compound; system; method; remark; lower limit of log10 of the uptake rate on Mo(110) over that on H-terminated cristobalite (250 °C); lower limit of log10 of the uptake rate on Mo(110) over that on H-terminated cristobalite (400 °C); lower limit of log10 of the uptake rate on Mo(110) over that on H-terminated cristobalite (550 °C); upper limit of log10 of the uptake rate on Mo(110) over that on H-terminated cristobalite (250 °C); upper limit of log10 of the uptake rate on Mo(110) over that on H-terminated cristobalite (400 °C); upper limit of log10 of the uptake rate on Mo(110) over that on H-terminated cristobalite (550 °C)
bare Mo(110) versus α-cristobalite SiO2(101) with 4.9 Si-H per nm²; "initial uptake of MoCl5 after the inhibitor (dimethylamino)trimethylsilane (100 Pa; a full layer wherever it stays), precursor at 10 Pa"; transition-state theory on optB88-vdW//r²SCAN+rVV10 (no better than guessing on published processes); "r2SCAN+rVV10 missed its lab check on sticking probabilities; first steps on ideal surfaces, not a film's selectivity; the limits are for a further step that takes 1 s or no time; this approach missed its lab check on selectivity; uptake on Mo(110) may be too high"; 8.5; 7.6; 7; 13.1; 11.3; 10.0